Computed values

[PBEsol] CNTi6 (space group P-31c), Zn as a dilute alloying solute: heat of solution of Zn = 1.44 eV, heat of solution of Zn at saturation = 1.99 eV, change of volume by one atom of Zn = -2.7 Å³
[r2SCAN] Co8Ir (space group I4/mmm), dilute Zn solute: heat of solution of Zn = -0.04 eV, heat of solution of Zn at saturation = 0.44 eV, change of volume by one atom of Zn = -2.6 Å³
[r2SCAN] MoW (space group Fd-3m), Zn as a dilute alloying solute: heat of solution of Zn = 0.85 eV, heat of solution of Zn at saturation = 0.95 eV, change of volume by one atom of Zn = -1.9 Å³
[r2SCAN] C6Nb5Ti (space group C2/m), Zn as a dilute alloying solute: heat of solution of Zn = 2.59 eV, heat of solution of Zn at saturation = 2.59 eV, change of volume by one atom of Zn = 1.2 Å³
[r2SCAN] NiSi2 (nickel disilicide) (space group Fm-3m), Zn as a dilute alloying solute: heat of solution of Zn = -0.67 eV, heat of solution of Zn at saturation = -0.44 eV, change of volume by one atom of Zn = -1.4 Å³, binding energy of Zn with a vacancy = -0.51 eV
[r2SCAN] C3Mo2Ta2 (space group C2/m), Zn as a dilute alloying solute: heat of solution of Zn = 1.79 eV, heat of solution of Zn at saturation = 1.86 eV, change of volume by one atom of Zn = -1.4 Å³
[r2SCAN] Fe2Si3 (space group P-3m1), dilute Zn solute: heat of solution of Zn = 0.63 eV, heat of solution of Zn at saturation = 0.63 eV, change of volume by one atom of Zn = 6.3 Å³
[r2SCAN] HfMo6Ta5 (space group Immm), Zn as a dilute alloying solute: heat of solution of Zn = -0.01 eV, heat of solution of Zn at saturation = 0.59 eV, change of volume by one atom of Zn = -0.4 Å³
[PBEsol] Hf3N2Zr (space group C2/m), Zn as a dilute alloying solute: heat of solution of Zn = 1.84 eV, heat of solution of Zn at saturation = 2.56 eV, change of volume by one atom of Zn = 12.1 Å³
[r2SCAN] MgNiSi2 (space group P21/m), Zn as a dilute alloying solute: heat of solution of Zn = 0.49 eV, heat of solution of Zn at saturation = 0.63 eV, change of volume by one atom of Zn = 3.0 Å³
[r2SCAN] tetragonal iron disilicide, Zn as a dilute alloying solute: heat of solution of Zn = 0.16 eV, heat of solution of Zn at saturation = 0.16 eV, change of volume by one atom of Zn = 2.3 Å³
[r2SCAN] Cr3Si4 (space group I4/mmm), dilute Zn solute: heat of solution of Zn = 0.83 eV, heat of solution of Zn at saturation = 0.92 eV, change of volume by one atom of Zn = 1.8 Å³